| Compound | Symmetry | Theory | Result |
|---|---|---|---|
| O7Si2ThYb | C2 | r2SCAN shifted to the HSE06 gap | calculated offset of the absorption onset above the band gap 0.12 eV; direct absorption onset at α = 10 μm⁻¹ 2.49 eV; α_direct at λ = 589 nm 7.1 per μm; maximum theoretical PV efficiency for a 0.5-micrometer-thick absorber (direct absorption only) 23.6 % |
| HLiO3PTl | C2 | r2SCAN+rVV10 | stiffness matrix element C44 13.3 GPa; stiffness matrix element C55 8.3 GPa; stiffness matrix element C66 10.6 GPa; stiffness matrix element C15 -1.9 GPa; stiffness matrix element C25 -3.6 GPa; stiffness matrix element C35 -6.3 GPa |
| Rb2TlAlF6 | Fm-3m | r²SCAN | occupation n_4p per Rb atom 6.0; centroid of the occupied Rb 4p PDOS (E_VBM = 0) -8.84 eV; occupation n_6s per Tl atom 1.8; centroid of the occupied Tl 6s PDOS (E_VBM = 0) -1.65 eV; occupation n_6p per Tl atom 0.5; centroid of the occupied Tl 6p PDOS (E_VBM = 0) -3.89 eV |
| La2Zn4InGa3 | P-4m2 | r²SCAN | minimum zinc–gallium bond distance d_min 2.46 Å; minimum zinc–indium bond distance d_min 2.67 Å; minimum lanthanum–gallium bond distance d_min 3.29 Å |
| AgIn2Ga | P4/mmm | r²SCAN | reflectance at 450 nm 88 %; reflectance at 550 nm 87 %; reflectance at 633 nm 86 %; reflectance at 650 nm 86 % |
| AlFeNbRu | F-43m | r²SCAN | occupation n_4d per Nb atom 4.1; centroid of the occupied Nb 4d PDOS (E_VBM = 0) -3.17 eV; occupation n_3d per Fe atom 7.0; centroid of the occupied Fe 3d PDOS (E_VBM = 0) -1.58 eV; occupation n_4d per Ru atom 7.4; centroid of the occupied Ru 4d PDOS (E_VBM = 0) -2.94 eV |
| Pr2S5U | Pnma | r²SCAN | occupation n_5d per Pr atom 1.8; occupation n_6d per U atom 2.3; occupation n_5f per U atom 2.8; centroid of the occupied U 5f PDOS (E_VBM = 0) -1.00 eV; occupation n_3p per S atom 4.6; centroid of the occupied S 3p PDOS (E_VBM = 0) -3.12 eV |
| CaCu5-type Ni5Yb | - | r²SCAN | reflectance at 450 nm 58 %; reflectance at 550 nm 60 %; reflectance at 633 nm 64 %; reflectance at 650 nm 64 % |